First-principles data

YScAl2O6 (space group Pmn21), Cu at an interstitial site (Cu_i) / the study of a defect (r²SCAN, against HSE06's band edges) / ΔH_f of the defect at E_F = E_VBM + E_g/2 in its most favorable growth limit 5.42 eV / E_f(Cu_i) at E_F = E_VBM + E_g/2 with μ_Cu at its elemental value 5.42 eV
BaSr2BiBr3 (space group P4/mmm), H at an interstitial site (H_i) / the study of a defect (r²SCAN, against HSE06's band edges, with one trapped carrier's self-interaction removed) / ΔH_f of the defect at E_F = E_VBM + E_g/2 in its most favorable growth limit 1.02 eV
Be4PoTe3 (space group Pmn21), H at an interstitial site (H_i) / the study of a defect (r²SCAN+rVV10, against HSE06's band edges) / ΔH_f of the defect at E_F = E_VBM + E_g/2 in its most favorable growth limit 1.34 eV
scheelite-type LuPO4, Ag at an interstitial site (Ag_i) / the study of a defect (r²SCAN, against HSE06's band edges) / ΔH_f of the defect at E_F = E_VBM + E_g/2 in its most favorable growth limit 7.18 eV / E_f(Ag_i) at E_F = E_VBM + E_g/2 with μ_Ag at its elemental value 7.18 eV
open-framework Si (Si24), H at an interstitial site (H_i) / the study of a defect (r²SCAN, against HSE06's band edges) / ΔH_f of the defect at E_F = E_VBM + E_g/2 in its most favorable growth limit 1.90 eV
Mg3RuI8 (space group P2/m), Li dopant on a Mg site (Li_Mg) / the study of a defect (r²SCAN+rVV10, against HSE06's band edges) / ΔH_f of the defect at E_F = E_VBM + E_g/2 in its most favorable growth limit -0.78 eV
BeGaSiBN4 (space group I-4), Na at an interstitial site (Na_i) / the study of a defect (r²SCAN, against HSE06's band edges, with one trapped carrier's self-interaction removed) / ΔH_f of the defect at E_F = E_VBM + E_g/2 in its most favorable growth limit 7.15 eV / E_f(Na_i) at E_F = E_VBM + E_g/2 with μ_Na at its elemental value 7.01 eV
CuZn2GaTe4 (space group Pmn21), H at an interstitial site (H_i) / the study of a defect (r²SCAN, against HSE06's band edges) / ΔH_f of the defect at E_F = E_VBM + E_g/2 in its most favorable growth limit 1.85 eV